Task: estimate the r2SCAN+rVV10 on rescaled rev-vdW-DF2 geometries result for substitutional Mo on one Si site 3.2 Å below the Si-terminated Mo$_3$Si(110) surface (remark: the same calculation in rev-vdW-DF2 missed its lab check on pure metals).
Answer: substitutional formation energy E$_{form}$ (Mo supplied by solid molybdenum, Si removed to solid silicon) 2.34 eV

Q: What does RPBE on rescaled rev-vdW-DF2 geometries give for Ti substituting for one Ru atom at a depth of 4.2 Å in Ru(0001) (remark: the same calculation in rev-vdW-DF2 missed its lab check on pure metals)?
A: The substitutional formation energy E$_{form}$ (Ti supplied by solid titanium, Ru removed to solid ruthenium) is -0.92 eV.

Q: What does r2SCAN give for Au on Pd's site in amorphous Pd78Cu6Si16 (mean over sites) (remark: not checked against measurements; a learned potential made the glass)?
A: The substitution energy with bulk Au and bulk Pd as reference states is 0.31 eV.

Task: estimate the BEEF-vdW on rescaled rev-vdW-DF2 geometries result for Mo(111) with one top-layer Mo atom replaced by C (relaxed C position: off-site) (remark: the same calculation in rev-vdW-DF2 missed its lab check on pure metals).
Answer: energy cost of replacing one molybdenum atom by carbon, relative to gaseous CH$_4$ less 2 H$_2$ and to solid molybdenum 1.64 eV and segregation energy relative to the equivalent site 5.2 Å below the surface (negative if this site is favored) -2.37 eV

Task: estimate the r2SCAN+rVV10 on rescaled rev-vdW-DF2 geometries result for Ga in place of one Ni atom 0.2 Å below the Al/Ni-terminated NiAl(110) surface (Ga relaxes off the site) (remark: the same calculation in rev-vdW-DF2 missed its lab check on pure metals).
Answer: reaction energy for substituting Ga for Ni, consuming GaH$_3$(g) and releasing 3/2 H$_2$(g) and ferromagnetic Ni(s) -1.30 eV and segregation energy relative to the equivalent site 4.2 Å below the surface (negative if this site is favored) -1.66 eV

Task: estimate the RPBE on rescaled rev-vdW-DF2 geometries result for Rh(110) with one top-layer Rh atom replaced by Sb (remark: the same calculation in rev-vdW-DF2 missed its lab check on pure metals).
Answer: E$_{subst}$ for Sb replacing Rh, with μ(Sb) = E(SbH$_3$, gas) − (3/2)E(H$_2$, gas) and μ(Rh) = E(solid Rh) per atom -3.27 eV and segregation energy relative to the equivalent site 5.2 Å below the surface (negative if this site is favored) -1.89 eV

Task: estimate the r2SCAN+rVV10 on rescaled rev-vdW-DF2 geometries result for Hf in place of one Si atom 2.5 Å below the Ni/Si-terminated NiSi(111) surface (axes b < a < c) (remark: the same calculation in rev-vdW-DF2 missed its lab check on pure metals).
Answer: substitutional formation energy E$_{form}$ (Hf supplied by solid hafnium, Si removed to solid silicon) 0.16 eV and segregation energy relative to the equivalent site 4.9 Å below the surface (negative if this site is favored) -0.37 eV

Task: estimate the r2SCAN+rVV10 on rescaled rev-vdW-DF2 geometries result for N substituting for one Ta atom at a depth of 2.2 Å in Ta(110) (relaxed N position: off-site) (remark: the same calculation in rev-vdW-DF2 missed its lab check on pure metals; metastable, as a structure with a displaced host atom lies over 1 eV lower).
Answer: E$_{subst}$ for N replacing Ta, with μ(N) = E(NH$_3$, gas) − (3/2)E(H$_2$, gas) and μ(Ta) = E(solid Ta) per atom 0.71 eV and segregation energy relative to the equivalent site 4.6 Å below the surface (negative if this site is favored) 0.00 eV

Task: estimate the RPBE on rescaled rev-vdW-DF2 geometries result for substitutional C on one Si site 1.5 Å below the Si-terminated CoSi$_2$(111) surface (remark: the same calculation in rev-vdW-DF2 missed its lab check on pure metals; the thin clean slab is slightly more stable with its upper planes slid; a whole plane shifted sideways, so it may depend on the slab's size).
Answer: energy cost of replacing one silicon atom by carbon, relative to gaseous CH$_4$ less 2 H$_2$ and to solid silicon 4.36 eV

Q: What does BEEF-vdW on rescaled rev-vdW-DF2 geometries give for substitutional Al on one Sc site 2.6 Å below the Sc-terminated ScSi(010) surface (axes c < a < b) (remark: the same calculation in rev-vdW-DF2 missed its lab check on pure metals)?
A: The substitutional formation energy E$_{form}$ (Al supplied by solid aluminum, Sc removed to solid scandium) is 2.46 eV.

Task: estimate the BEEF-vdW on rescaled rev-vdW-DF2 geometries result for Ir(111) with one top-layer Ir atom replaced by I (relaxed I position: off-site) (remark: the same calculation in rev-vdW-DF2 missed its lab check on pure metals; metastable, as the impurity lies lower away from the site).
Answer: ΔE for host + HI(g) → host with I replacing one Ir + ½ H$_2$(g) + Ir(s) -0.28 eV and segregation energy relative to the equivalent site 4.4 Å below the surface (negative if this site is favored) -4.67 eV

Task: estimate the BEEF-vdW on rescaled rev-vdW-DF2 geometries result for Cu(111) with one top-layer Cu atom replaced by Ge (remark: the same calculation in rev-vdW-DF2 missed its lab check on pure metals).
Answer: substitutional formation energy E$_{form}$ (Ge supplied by solid germanium, Cu removed to solid copper) -0.51 eV and segregation energy relative to the equivalent site 4.1 Å below the surface (negative if this site is favored) -0.56 eV

Task: estimate the r2SCAN result for Si on W's site in amorphous WSi2 (mean over sites) (remark: not checked against measurements; a learned potential made the glass; the glass settled further at some sites).
Answer: substitution energy with bulk Si and bulk W as reference states 1.73 eV

Q: What does BEEF-vdW on rescaled rev-vdW-DF2 geometries give for Cl in place of one Al atom 2.2 Å below the Al/Rh-terminated RhAl(110) surface (remark: the same calculation in rev-vdW-DF2 missed its lab check on pure metals)?
A: The ΔE for host + HCl(g) → host with Cl replacing one Al + ½ H$_2$(g) + Al(s) is 5.62 eV and the segregation energy relative to the equivalent site 4.3 Å below the surface (negative if this site is favored) is -0.40 eV.

Q: What does BEEF-vdW on rescaled rev-vdW-DF2 geometries give for substitutional As at the Ti site 1.8 Å below the Si-terminated C54-TiSi$_2$(111) surface (a < b < c setting, As relaxes off-site) (remark: the same calculation in rev-vdW-DF2 missed its lab check on pure metals; the clean surface is partly reconstructed; metastable, as the impurity lies lower away from the site)?
A: The E$_{subst}$ for As replacing Ti, with μ(As) = E(AsH$_3$, gas) − (3/2)E(H$_2$, gas) and μ(Ti) = E(solid Ti) per atom is 2.34 eV and the segregation energy relative to the equivalent site 4.7 Å below the surface (negative if this site is favored) is -1.36 eV.

Task: estimate the rev-vdW-DF2 result for Si in place of one Pt atom 1.0 Å below the Si-terminated PtSi(011) surface (axes b < a < c, Si relaxes off the site) (remark: this method missed its lab check on pure metals).
Answer: substitutional formation energy E$_{form}$ (Si supplied by solid silicon, Pt removed to solid platinum) 2.04 eV and segregation energy relative to the equivalent site 4.0 Å below the surface (negative if this site is favored) -0.71 eV

Task: estimate the RPBE on rescaled rev-vdW-DF2 geometries result for one Pt atom filling a single Ta vacancy 0.8 Å beneath the Si-terminated (10-12) facet of TaSi$_2$ (remark: the same calculation in rev-vdW-DF2 missed its lab check on pure metals).
Answer: substitutional formation energy E$_{form}$ (Pt supplied by solid platinum, Ta removed to solid tantalum) 0.14 eV and segregation energy relative to the equivalent site 4.2 Å below the surface (negative if this site is favored) -1.46 eV

Task: estimate the rev-vdW-DF2 result for substitutional Mg at the Si site 4.4 Å below the Co/Si-terminated CoSi(100) surface (remark: this method missed its lab check on pure metals; the clean slab may be magnetic).
Answer: substitutional formation energy E$_{form}$ (Mg supplied by solid magnesium, Si removed to solid silicon) 1.33 eV

Q: What does RPBE on rescaled rev-vdW-DF2 geometries give for one S atom filling a single Ni vacancy 0.7 Å beneath the Si-terminated (111) facet of NiSi$_2$ (relaxed S position: off-site) (remark: the same calculation in rev-vdW-DF2 missed its lab check on pure metals)?
A: The E$_{sub}$ (S vs. H$_2$S(g) − H$_2$(g), Ni vs. FM solid Ni) is 1.20 eV and the segregation energy relative to the equivalent site 3.8 Å below the surface (negative if this site is favored) is -2.97 eV.

Q: What does RPBE on r2SCAN geometries give for an Rh atom occupying an W site in amorphous W$_2$N (avg. over sites) (remark: not checked against measurements; a learned potential made the glass)?
A: The substitution energy with bulk Rh and bulk W as reference states is -0.40 eV.

Q: What does RPBE on rescaled rev-vdW-DF2 geometries give for Ru filling a single Rh vacancy 0.5 Å beneath the MnP-type RhSi(011) surface with Si termination (lattice constants ordered b < a < c) (remark: the same calculation in rev-vdW-DF2 missed its lab check on pure metals)?
A: The substitutional formation energy E$_{form}$ (Ru supplied by solid ruthenium, Rh removed to solid rhodium) is 0.84 eV and the segregation energy relative to the equivalent site 3.3 Å below the surface (negative if this site is favored) is 0.26 eV.

Task: estimate the r2SCAN+rVV10 on rescaled rev-vdW-DF2 geometries result for Ru in place of one N atom 4.3 Å below the TiN(100) surface (remark: the same calculation in rev-vdW-DF2 missed its lab check on pure metals).
Answer: substitution energy (Ru taken from solid Ru, N returned to gaseous NH3 minus 3/2 H2) 7.73 eV

Task: estimate the rev-vdW-DF2 result for one Rh atom filling a single Ru vacancy 1.3 Å beneath the Al-terminated (100) facet of RuAl (remark: this method missed its lab check on pure metals).
Answer: substitutional formation energy E$_{form}$ (Rh supplied by solid rhodium, Ru removed to solid ruthenium) -0.89 eV and segregation energy relative to the equivalent site 4.3 Å below the surface (negative if this site is favored) 0.15 eV

Q: What does BEEF-vdW on rescaled rev-vdW-DF2 geometries give for P in place of one Cu atom 1.0 Å below the Al-terminated θ-CuAl2(001) surface (P relaxes off the site) (remark: the same calculation in rev-vdW-DF2 missed its lab check on pure metals)?
A: The E$_{subst}$ for P replacing Cu, with μ(P) = E(PH$_3$, gas) − (3/2)E(H$_2$, gas) and μ(Cu) = E(solid Cu) per atom is -0.51 eV and the segregation energy relative to the equivalent site 3.5 Å below the surface (negative if this site is favored) is -1.46 eV.

Q: What does rev-vdW-DF2 give for substitutional F at the Mo site 4.6 Å below the Si-terminated (10-11) surface of hexagonal MoSi$_2$ (relaxed F position: off-site) (remark: this method missed its lab check on pure metals)?
A: The ΔE for host + HF(g) → host with F replacing one Mo + ½ H$_2$(g) + Mo(s) is 3.54 eV.

Task: estimate the r2SCAN+rVV10 on rescaled rev-vdW-DF2 geometries result for substitutional Mo on one Al site 4.0 Å below the Al-terminated Al$_3$Ti(110) surface (remark: the same calculation in rev-vdW-DF2 missed its lab check on pure metals).
Answer: substitutional formation energy E$_{form}$ (Mo supplied by solid molybdenum, Al removed to solid aluminum) 0.84 eV

Q: What does RPBE on rescaled rev-vdW-DF2 geometries give for Hf in place of one Si atom 4.1 Å below the Si-terminated NbSi2(10-12) surface (remark: the same calculation in rev-vdW-DF2 missed its lab check on pure metals)?
A: The substitutional formation energy E$_{form}$ (Hf supplied by solid hafnium, Si removed to solid silicon) is 1.51 eV.

Q: What does rev-vdW-DF2 give for N in place of one Ta atom 4.0 Å below the Al-terminated Al3Ta(110) surface (N relaxes off the site) (remark: this method missed its lab check on pure metals)?
A: The E$_{subst}$ for N replacing Ta, with μ(N) = E(NH$_3$, gas) − (3/2)E(H$_2$, gas) and μ(Ta) = E(solid Ta) per atom is 1.94 eV.

Q: What does r2SCAN+rVV10 on rescaled rev-vdW-DF2 geometries give for Ge_Ta in ε-TaN(10-11) (N termination, site depth 3.3 Å) (remark: the same calculation in rev-vdW-DF2 missed its lab check on pure metals)?
A: The substitutional formation energy E$_{form}$ (Ge supplied by solid germanium, Ta removed to solid tantalum) is 4.34 eV.

Q: What does rev-vdW-DF2 give for substitutional Br at the Ir site 2.3 Å below the Al/Ir-terminated IrAl(110) surface (remark: this method missed its lab check on pure metals)?
A: The ΔE for host + HBr(g) → host with Br replacing one Ir + ½ H$_2$(g) + Ir(s) is 4.51 eV and the segregation energy relative to the equivalent site 4.4 Å below the surface (negative if this site is favored) is -1.30 eV.

Task: estimate the r2SCAN result for an Si atom occupying an Ta site in amorphous TaN (avg. over sites) (remark: not checked against measurements; a learned potential made the glass).
Answer: substitution energy with bulk Si and bulk Ta as reference states 1.81 eV

Task: estimate the BEEF-vdW on rescaled rev-vdW-DF2 geometries result for Sn in place of one Ir atom 3.5 Å below the Si-terminated IrSi(011) surface (axes b < a < c) (remark: the same calculation in rev-vdW-DF2 missed its lab check on pure metals; a whole plane shifted sideways, so it may depend on the slab's size; metastable, as a structure with a displaced host atom lies lower).
Answer: energy change on replacing one iridium atom with tin (source: solid α-tin, sink: solid iridium) 2.28 eV